Task: estimate the RPBE on rescaled r2SCAN geometries result for a free-standing 0.47 nm thick (110) film of HfSi2 [Cmcm] (8 atomic layers, both faces Si-terminated and cut 0.38 Å above the next Si layer, 300 K, current along [001]) (remark: not checked against measurements).
Answer: ballistic conductance divided by width (Gb/W) 4.12 G₀/nm, ballistic conductance per unit area 0.668 ×10¹⁵ S/m², specific ballistic conductance (G/A) divided by its bulk value 1.56 and σ/σ_bulk in the constant relaxation time approximation with τ = τ_bulk 1.28

Q: What does PBEsol + non-self-consistent spin-orbit coupling on rescaled r2SCAN geometries give for a free-standing 1.19 nm thick (111) film of Au [Fm-3m] (5 atomic layers, with 6.8 Cl atoms/nm² adsorbed in an ordered layer on the top face, 300 K, current along [1-21]) (remark: not checked against measurements; the adsorbed atoms are so close that they probably repel and overlap)?
A: The ballistic Landauer conductance per unit width at μ − EF = -0.2 eV is 11.1 G₀/nm, the ballistic Landauer conductance per unit width at μ − EF = -0.1 eV is 11.1 G₀/nm, the ballistic Landauer conductance per unit width at μ − EF = +0.1 eV is 11.2 G₀/nm and the ballistic Landauer conductance per unit width at μ − EF = +0.2 eV is 11.2 G₀/nm.

Task: estimate the PBEsol + non-self-consistent spin-orbit coupling on rescaled r2SCAN geometries result for a free-standing 0.61 nm thick (001) film of PdSi [Pnma] (8 atomic layers, both faces Si-terminated and cut 0.73 Å above the next Pd layer, 300 K, current along [010]) (remark: not checked against measurements).
Answer: ballistic Landauer conductance per unit width at μ − EF = -0.2 eV 7.14 G₀/nm, ballistic Landauer conductance per unit width at μ − EF = -0.1 eV 6.75 G₀/nm, ballistic Landauer conductance per unit width at μ − EF = +0.1 eV 5.67 G₀/nm and ballistic Landauer conductance per unit width at μ − EF = +0.2 eV 5.59 G₀/nm

Q: What does RPBE on rescaled r2SCAN geometries give for a free-standing 3.12 nm thick (111) film of AuAl2 [Fm-3m] (27 atomic layers, both faces Al-terminated and cut 0.87 Å above the next Au layer, 300 K, current along [10-1]) (remark: not checked against measurements)?
A: The ballistic conductance divided by width (Gb/W) is 24.3 G₀/nm, the ballistic conductance per unit area is 0.594 ×10¹⁵ S/m², the specific ballistic conductance (G/A) divided by its bulk value is 0.851 and the σ/σ_bulk in the constant relaxation time approximation with τ = τ_bulk is 0.616.